DFT results

Within PBEsol on r2SCAN+rVV10 geometries, a free-standing (101) film of 6 cation layers cut from tetragonal (P42/nmc) HfO2 (indexed on a 3.6 × 3.6 × 5.2 Å cell, bare, doped with 1 Ta for Hf and 1 N for O per 45 Å² cell, dopants in the second cation layer) (remark: the same calculation in r2SCAN+rVV10 missed its lab check; includes the doped film's leaving its phase; the doped film is only metastable with the dopants in the middle) is found to have a segregation energy from the film's middle (negative if favorable) of -0.958 eV per Ta.